First-principles data

r²SCAN predicts that the silicon recoil atom in SiO2 (alpha-quartz lattice, 180-atom simulation box at 0 K, single 35.7 eV recoil event along [0.27 -1 0.73 -0.64] from a site 4-fold coordinated by O, 49° off head-on with a bonded neighbor, O atom 3.3 Å along and 1.2 Å off the launch line) (remark: not checked against measurements) has a max. PE over trajectory frames (perfect lattice taken as zero) of 29.17 eV.

r²SCAN molecular dynamics predicts that the arsenic recoil atom in AlAs (F-43m, cubic) (4-fold coordinated by Al, 144 atoms in the cell, 0 K, knock-on direction ≈3° from [-1-1-1] and 3° from an outward bond vector, Al atom 2.5 Å ahead and 0.1 Å off that line, one run with recoil energy 11.9 eV) has a ΔE_pot at 7.12 fs (relative to the pristine crystal) of 1.16 eV, a ΔE_pot at 9.26 fs (relative to the pristine crystal) of 2.04 eV, a ΔE_pot at 13.95 fs (relative to the pristine crystal) of 4.14 eV, a ΔE_pot at 19.43 fs (relative to the pristine crystal) of 4.66 eV, a ΔE_pot at 26.92 fs (relative to the pristine crystal) of 4.01 eV and a ΔE_pot at 40.55 fs (relative to the pristine crystal) of 5.32 eV.

HSE06 on r²SCAN geometries predicts that the selenium recoil atom in WSe2 (2H, bonded to 3 W, 150-atom periodic cell, 0 K, lattice optimised with r2SCAN+rVV10, PKA direction about 3° off the backward extension of a bond, 98° from the closest bond, 133° off the c axis, path 2.3 Å from the Se atom lying 3.0 Å ahead, ER = 10.9 eV (single run)) (remark: not checked against measurements) has a max. PE over trajectory frames (perfect lattice taken as zero) of 9.63 eV.

PBEsol on r²SCAN geometries gives the magnesium recoil atom in MgO (Fm-3m, cubic) (74 eV PKA bonded to 6 O, 184-atom supercell, 0 K, recoil along [-1 -0.88 -0.23], 42° from the direction to a bonded neighbor, impact parameter 0.6 Å relative to the Mg atom 2.9 Å ahead, single trajectory) (remark: not checked against measurements) a max. PE over trajectory frames (perfect lattice taken as zero) of 45.16 eV.

r²SCAN gives the silicon recoil atom in Si2N2O (in sinoite (c < b < a), an atom bonded to 3 N and 1 O in a 200-atom cell at 0 K, recoiling along [-1 -0.34 0.94], 36° off-bond, 0.9 Å from the N atom 3.8 Å ahead, one 32.6 eV recoil event) (remark: not checked against measurements) a max. PE over trajectory frames (perfect lattice taken as zero) of 25.88 eV.

RPBE on r²SCAN geometries gives the tellurium recoil atom in Sb2Te3 (tetradymite structure, primary knock-on with 6 Sb bonds, 140 atoms at 0 K, r2SCAN+rVV10 cell, initial momentum along [0.09 0.91 -1 -0.23], 41° from the nearest bonded neighbour, 0.9 Å impact parameter on the Te atom 4.3 Å ahead, recoil energy 17.2 eV, single run) (remark: not checked against measurements) a max. PE over trajectory frames (perfect lattice taken as zero) of 12.52 eV.

r²SCAN molecular dynamics predicts that the antimony recoil atom in GaSb (F-43m, cubic) (17.2 eV PKA bonded to 4 Ga, 144-atom supercell, 0 K, recoil along [-0.08 -1 -0.75], 33° from the direction to a bonded neighbor, impact parameter 0.7 Å relative to the Sb atom 4.3 Å ahead, single trajectory) has a ΔE_pot at 75.79 fs (relative to the pristine crystal) of 8.31 eV, a ΔE_pot at 113.71 fs (relative to the pristine crystal) of 11.12 eV, a ΔE_pot at 173.84 fs (relative to the pristine crystal) of 13.11 eV, a ΔE_pot at 256.34 fs (relative to the pristine crystal) of 13.47 eV, a ΔE_pot at 383.84 fs (relative to the pristine crystal) of 11.73 eV and a ΔE_pot at 578.84 fs (relative to the pristine crystal) of 10.38 eV.

r²SCAN molecular dynamics gives the oxygen recoil atom in InGaZnO4 (layered structure with Ga/Zn ordering, lattice parameters b < a < c, bonded to 1 Ga and 3 In, 182-atom cell, 0 K, knock-on direction roughly 3° off [100], 62° away from the nearest bond direction, path passing 0.9 Å from the In atom 3.9 Å ahead, one trajectory after a 14.3 eV recoil) (remark: may be off, as a trajectory didn't conserve energy well; may depend on the k-points and the cell's size) a ΔE_pot at 28.67 fs (relative to the pristine crystal) of 9.96 eV, a ΔE_pot at 41.55 fs (relative to the pristine crystal) of 9.87 eV, a ΔE_pot at 63 fs (relative to the pristine crystal) of 10.88 eV, a ΔE_pot at 95.78 fs (relative to the pristine crystal) of 10.57 eV, a ΔE_pot at 140.78 fs (relative to the pristine crystal) of 9.92 eV and a ΔE_pot at 208.27 fs (relative to the pristine crystal) of 9.35 eV.

r²SCAN molecular dynamics predicts that the aluminum recoil atom in AlSb (F-43m, cubic) (4-fold coordinated by Sb, 144 atoms in the cell, 0 K, knock-on direction ≈3° from [100] and 53° from an outward bond vector, Sb atom 4.7 Å ahead and 2.0 Å off that line, one run with recoil energy 14.3 eV) has a ΔE_pot at 36.54 fs (relative to the pristine crystal) of 4.66 eV, a ΔE_pot at 53.52 fs (relative to the pristine crystal) of 9.51 eV, a ΔE_pot at 83.16 fs (relative to the pristine crystal) of 9.32 eV, a ΔE_pot at 119.83 fs (relative to the pristine crystal) of 9.97 eV, a ΔE_pot at 183.13 fs (relative to the pristine crystal) of 11.72 eV and a ΔE_pot at 270.79 fs (relative to the pristine crystal) of 9.40 eV.

RPBE on r²SCAN geometries predicts that the hafnium recoil atom in HfO2 (m-phase (baddeleyite), a < b < c, β = 99°, 7 oxygen neighbours, supercell of 192 atoms at 0 K, launched ~3° off one bond's line, heading into that neighbour, 3° from pointing at a bonded neighbour, angle to c 112°, closest approach of the path line 0.2 Å to the O atom 2.0 Å ahead, single 51.4 eV recoil event) (remark: not checked against measurements) has a max. PE over trajectory frames (perfect lattice taken as zero) of 32.88 eV.

RPBE on r²SCAN geometries predicts that the nitrogen recoil atom in Si3N4 (β-Si3N4 structure, on a threefold axis, 3-fold coordinated by Si, 182-atom supercell at 0 K, PKA direction about 3° off a bond axis, pointing toward that neighbour, 3° from the nearest bond direction, 87° from the c axis, impact parameter 0.1 Å with the Si atom 1.7 Å ahead, single trajectory at a PKA energy of 51.4 eV) (remark: not checked against measurements) has a max. PE over trajectory frames (perfect lattice taken as zero) of 38.61 eV.

HSE06 on r²SCAN geometries gives the sulfur recoil atom in WS2 (2H polytype, bonded to 3 W, 150-atom supercell at 0 K, r2SCAN+rVV10 lattice, recoil along [0.8 -1 0.2 -0.14], 60° off a bond direction, passing 1.4 Å from the S atom 2.8 Å ahead, single trajectory at 14.3 eV recoil) (remark: not checked against measurements) a max. PE over trajectory frames (perfect lattice taken as zero) of 11.82 eV.